DFT (r2SCAN) predicts that MnP-type RhSi(010) with one adsorbed F atom per cell (142 Å² surface cell) has a mean interatomic distance of bonded Si–F pairs linking added atoms and substrate of 1.61 angstrom.

DFT (r2SCAN) predicts that Si-terminated MnP-type NiSi(001) with one adsorbed F atom per cell (cut with its top layer 0.59 Å above the next (Ni) layer, 103 Å² surface cell) (remark: the bare face reconstructs in this cell) has a mean interatomic distance of bonded Si–F pairs linking added atoms and substrate of 1.60 angstrom.